1. gaseous TiCp(OH)2, name: (cyclopentadienyl)dihydroxotitanium: ωB97M-V//ωB97X-D3(BJ) (remark: a ground state's spin is unsure) Ti 3d character of the added electron's orbital in the geometry-optimised anion 82 %, C 2p character of the added electron's orbital in the geometry-optimised anion 7 %, fraction of the relaxed anion's excess-electron orbital outside the occupied free-atom shells 5 %, excess-electron orbital RMS radius (optimised anion) 1.3 Å
2. gaseous TiHCl2, name: dichlorohydridotitanium: ωB97M-V//ωB97X-D3(BJ) Ti 3d character of the added electron's orbital in the geometry-optimised anion 92 %, fraction of the relaxed anion's excess-electron orbital outside the occupied free-atom shells 5 %, excess-electron orbital RMS radius (optimised anion) 1.1 Å
3. gaseous Ti(vinyl)4, name: tetravinyltitanium: ωB97M-V//ωB97X-D3(BJ) Ti 3d character of the added electron's orbital in the geometry-optimised anion 82 %, C 2p character of the added electron's orbital in the geometry-optimised anion 15 %, excess-electron orbital RMS radius (optimised anion) 1.6 Å
4. gaseous Ti(iPr)(OMe)3, name: isopropyltrimethoxotitanium: ωB97M-V//ωB97X-D3(BJ) Ti 3d character of the added electron's orbital in the geometry-optimised anion 85 %, O 2p character of the added electron's orbital in the geometry-optimised anion 5 %, fraction of the relaxed anion's excess-electron orbital outside the occupied free-atom shells 7 %, excess-electron orbital RMS radius (optimised anion) 1.2 Å
5. gaseous TiCl2(OEt), name: dichloro(ethoxo)titanium: ωB97M-V//ωB97X-D3(BJ) Ti 3d character of the added electron's orbital in the geometry-optimised anion 85 %, Cl 3p character of the added electron's orbital in the geometry-optimised anion 9 %, fraction of the relaxed anion's excess-electron orbital outside the occupied free-atom shells 6 %, excess-electron orbital RMS radius (optimised anion) 1.2 Å
6. gaseous TiMeF2, name: difluoro(methyl)titanium: ωB97M-V//ωB97X-D3(BJ) (remark: a ground state's spin is unsure) Ti 3d character of the added electron's orbital in the geometry-optimised anion 91 %, fraction of the relaxed anion's excess-electron orbital outside the occupied free-atom shells 5 %, excess-electron orbital RMS radius (optimised anion) 1.1 Å
7. gaseous TiCl4(CO), name: carbonyltetrachlorotitanium: ωB97M-V//ωB97X-D3(BJ) Ti 3d character of the added electron's orbital in the geometry-optimised anion 73 %, Cl 3p character of the added electron's orbital in the geometry-optimised anion 19 %, fraction of the relaxed anion's excess-electron orbital outside the occupied free-atom shells 8 %, excess-electron orbital RMS radius (optimised anion) 1.4 Å
8. gaseous Ti(SH)4, name: tetrakis(sulfanyl)titanium: ωB97M-V//ωB97X-D3(BJ) Ti 3d character of the added electron's orbital in the geometry-optimised anion 87 %, H 1s character of the added electron's orbital in the geometry-optimised anion 5 %, fraction of the relaxed anion's excess-electron orbital outside the occupied free-atom shells 5 %, excess-electron orbital RMS radius (optimised anion) 1.2 Å